First-principles data

formula, space group, case, functional, remark, result
O_i near the HfO2/GaN(0001) interface, -, "4.4 Å deep in amorphous HfO2, from the N-face GaN(000-1) interface (no. 2), bonded to 3 Hf and 1 O (charge 0) or to 4 Hf (charge -2)", HSE06 hybrid DFT, one site in one model, "total spin magnetisation in charge state -2 0.00 μ_B; nearest-neighbour distance of the O atom (O–Hf), q = -2 2.050 Å; intrinsic atomic orbital (IAO) partial charge of O in charge state -2 -0.74 e"
"(0001)-oriented wurtzite-phase ZnO, surface-hydroxylated to 5.6 bridging OH groups/nm²", -, "surface O atom (bonded to 2 H and Zn; donating 2 H bonds to O; 0.6 Å above the adsorbate-free surface's top heavy atom) beside intact adsorbed hexafluoroacetylacetone (enol), adsorbate coverage of 0.92 per nm²", r²SCAN ΔSCF on r²SCAN+rVV10 geometries, "its lab check passed, but had no case like this; the slab has an unscreened polarization field; a bond of the surface opens", O 1s final-state shift vs. the substrate line 1.74 eV
a-GaZnO (Ga:Zn = 1:2), -, "O atom (bonded to 4 Zn; 3.31 Å from the defect) at interstitial H (charge -1; as a hydroxyl; nearest metals Zn at 2.4 Å, Zn at 2.6 Å, Zn at 2.6 Å, Zn at 2.6 Å and Zn at 2.7 Å)", HSE06 on r²SCAN geometries, "such values missed their lab check; a learned potential made the glass; metals trap two of the electrons, and in HSE06 such forms are almost never as stable as charge +1; includes a lasting rearrangement of the glass", ¹⁷O quadrupolar coupling constant C_Q 1.76 MHz
wurtzite GaN, "P63mc, no. 186", "Pb-on-Ga substitution, charge 0, spin 1/2, about C3v symmetry, nucleus: Ga with 4 N at 1.92 to 1.96 Å, 3.96 Å from the atom with the most spin, mean of 6 alike", DD-PBE0 on HSE06 geometries, the isotropic part lacks core polarization, ⁶⁹Ga isotropic hyperfine coupling -16.3 MHz; Ga-69 dipolar hyperfine constant A_dip (A∥ = A_iso + 2A_dip) 0.43 MHz
IrSi, "Pnma, no. 62", "unsupported (101) film with a thickness of 1.25 nm, made, 18-atomic-layer slab, both surfaces Ir-terminated, unrelaxed spacing of 0.21 Å to the subsurface Si layer, T = 300 K, transport along [10-1]", PBEsol + non-self-consistent spin-orbit coupling on rescaled r²SCAN geometries, not checked against measurements; functionals differ widely on its moments, ballistic conductance per unit width G/W 5.03 G₀/nm; Sharvin conductance per unit cross section GSh/A 0.314 ×10¹⁵ S/m²; area-normalized ballistic conductance relative to bulk 1.20; electrical conductivity normalized to the bulk value for the same constant relaxation time 0.909
*MoF5 → *MoF4 + *F on Mo(110) predosed with silicon to 10.7 atoms nm⁻², -, surface cell area 1.12 nm², rev-vdW-DF2, this method missed its lab check on clean surfaces' barriers; a ligand has nearly left the adsorbed molecule, activation barrier relative to the adsorbed reactant 0.03 eV
bare (001) surface of monoclinic HfO2, -, "surface Hf atom (bonded to 6 O, and to O of the adsorbate; 1.1 Å below the adsorbate-free surface's top heavy atom) beside intact adsorbed Si(OEt)4, adsorbate coverage of 0.95 per nm²", HSE06 ΔSCF on r²SCAN+rVV10 geometries, "its lab check passed, but had no case like this; the surface is metastable, as it has a lower form; partly dissociated, with a bond stretched by over 18%; its calibration, in a metal, may not carry over; at best metastable, as a reacted form is lower; less sure for a transition metal in a compound", "Hf 4f7/2 binding energy (referenced to the vacuum level of the adsorbate-free surface, calibrated to one measured line) 22.46 eV"
GeSe2 (amorphous), -, "reaction Se-Se + HBr → Se-Br + H-Se of one molecule with one Se-Se bond, at one 2.41 Å bond picked for a low transition state, with the attacked Se bonded to 1 Ge and 1 Se, and the leaving Se to 1 Ge and 1 Se at an angle of 86° to the bond", transition-state theory on r²SCAN+rVV10, not checked against measurements; a learned potential made the glass; no tunnelling or back reaction, log10(A/s⁻¹) at 900 °C (ZPE term included in A) 12.7
gas-phase dissociation SbMe2(tBu) → SbMe(tBu) + CH3, -, -, r²SCAN-D4//ωB97X-D3(BJ), not checked against measurements, bond cleavage energy at 0 K 2.30 eV
As atom with a dangling bond and two back bonds to Ga near the boundary between Al2O3 and As-terminated (001) GaAs, -, "0.7 Å into the GaAs from interface 1, the upper As-terminated (001) face of GaAs against Al2O3, total charge 0, reaction: among the atoms of As-H + H2O, a step that breaks As-H and O-H and forms As-As, Al-O and H-H", HSE06 hybrid DFT, one path at one site in one model; a more direct path may be much lower; not checked against measurements, relative energy of the transition structure (zero: neutral passivated defect alone + gaseous H2O) 0.18 eV
the reaction Ta(N(CH3)2)4(NH3)* → Ta(N(CH3)2)3(NH3)* + N(CH3)2* on N-terminated ε-TaN(10-11), -, -, optB88-vdW//rev-vdW-DF2, the same calculation in rev-vdW-DF2 missed its lab check, activation barrier relative to the adsorbed reactant 0.31 eV
gaseous VCl2(NEt2), -, name: dichloro(diethylamido)vanadium, ωB97M-V//ωB97X-D3(BJ), not checked against measurements; a structure keeps a stray imaginary mode, adiabatic electron affinity (AEA) 1.85 eV